According to DFT (r2SCAN), La2Cu3Zn5 [Ibam] has a nearest-neighbour bond length d(Cu–Zn) of 2.48 Å and a nearest-neighbour bond length d(La–Cu) of 3.03 Å.
According to hybrid DFT (HSE06), CuMnIO6 [#102] has a theoretical band gap of 1.74 eV.
At the DFT (r2SCAN) level, Cu5Si [Amm2] shows a nearest-neighbour bond length d(Cu–Si) of 2.49 Å and a d_NN(Cu–Cu) of 2.50 Å.
According to DFT (r2SCAN), Y2MgAl [#225] has a σ_abs/V for a small spherical nanoparticle in water at λ = 400–700 nm of 15 μm²/μm³ and a σ_abs/V for a small spherical nanoparticle in water at λ = 700–1350 nm of 3.9 μm²/μm³.